Formula, Symmetry, Case, Method, Remark, Result
tetragonal strontium titanium trioxide, -, "substitutional Ru on the Ti site, charge 0, spin 1, about C1 symmetry, nucleus: Ru with 6 O at 1.90 to 2.01 Å, part of the defect and with the most spin", HSE, not checked against measurements; some of the distortion may be the host's own, ¹⁰¹Ru nuclear quadrupole coupling constant e²qQ/h 119 MHz; electric field gradient asymmetry parameter 0.03
missing O atom near the interface of amorphous ZrO₂ with amorphous Al₂O₃, -, "5.2 Å into the amorphous Al2O3 from interface 1, at a site bonded to 3 Al", HISS, one site in one model; shallow levels aren't counted; a nearby site is lower; a lower state of another sort isn't counted; a lower structure may be missing, energetically favored charge state with the Fermi level at the top of the valence band of amorphous ZrO₂ 2 e; stable defect charge for the Fermi level at the bottom of the conduction band of amorphous ZrO₂ 0.00 e
diamond cubic Si, Fd-3m, "B on Si's site next to Te on Si's site, charge 0, spin 1/2, about Cs symmetry, nucleus: Si with 3 Si at 2.34 Å and 1 Te at 2.64 Å, 4.21 Å from the atom with the most spin", HSE, the cell is far too small for this state; sensitive to the k-mesh; the isotropic part lacks core polarization, ²⁹Si HFC Axx (principal value of smallest magnitude) 1.42 MHz; intermediate-magnitude principal value of the ²⁹Si hyperfine tensor 1.42 MHz; largest-magnitude principal component of A(²⁹Si) -19.3 MHz
3/4-ML Cl-covered GaN(0001) (ML = one Cl per top Ga), -, "etch step *GaCl + *N + HF(g) + H2O(g) → *GaCl-F + *N-H + H2O(g), where F is shared with Ga and Ga (HF splitting its H-F bond over GaCl and N, with H2O as the proton's relay), at a site where one N atom starts bonded to Ga at 1.93, Ga at 1.94, Ga at 1.95, Ga at 1.98 Å, 1.05 nm² cell", r2SCAN+rVV10, not checked against measurements; a higher saddle may lie on the way; other bonds change too; the polar slab has an unscreened field; the saddle covers only a later part of the step, forward activation barrier starting from the adsorbed reactant 1.88 eV; ETS − E_separated reactants 0.45 eV; largest cumulative energy rise from any state to a later one on the reaction and desorption pathway 1.88 eV
Ga vacancy near the interface between Al₂O₃ and As-terminated In₀.₅Ga₀.₅As(001), -, "5.4 Å into the In0.5Ga0.5As from interface 1, the upper As-terminated (001) face of In0.5Ga0.5As against Al2O3", HISS, one site in one model; the defect moves or rebonds away from this site; the same calculation in HSE06 missed its lab check, thermodynamic charge transition level ε(+3/+1) referenced to the In₀.₅Ga₀.₅As valence band maximum 0.06 eV; thermodynamic charge transition level ε(+1/-3) referenced to the In₀.₅Ga₀.₅As valence band maximum 0.76 eV
OH-terminated α-cristobalite SiO₂(101) bearing 4.9 single Si–OH groups per square nanometer, -, "O atom (in C6H15O6Si; bonded to C and Si; accepting an H bond from O; one of 3 alike) of the adsorbed product of the step O-Si(OEt)3* + O3 → O-Si(OEt)2(OCHMe-OOOH)* (earlier: Si(OEt)4 binds at O-H and loses OEt as EtOH), coverage 0.61 per nm²", PBEsol ΔSCF on r2SCAN+rVV10 geometries, "its lab check passed, but had no case like this; the product may have lower forms", "O 1s binding energy (referenced to the vacuum level of the adsorbate-free surface, calibrated to one measured line) 538.48 eV; O 1s core-level shift with respect to the substrate line 0.54 eV"
"splitting of CH₂CH(CH₂)NC(CH₂)NC(CH₂)CH₂* into CH₂C(CH₂)NC(CH₂)N* and CH₂CHCH₂* on the (010) face of NiSi terminated by nickel and silicon (b the shortest axis, c the longest)", -, -, harmonic transition-state theory on rev-vdW-DF2, this method missed its lab check on barriers; the surface itself rearranges, log10 of the reverse reaction rate per site in s⁻¹ at unit coverages and 300 °C 6.5
osmium, "P6₃/mmc, No. 194", "in shear on (0001) along [2-1-10], other stresses relaxed", RPBE, not checked against measurements; in r2SCAN an instability sets in before the peak, engineering shear strain at peak shear stress 15.4 %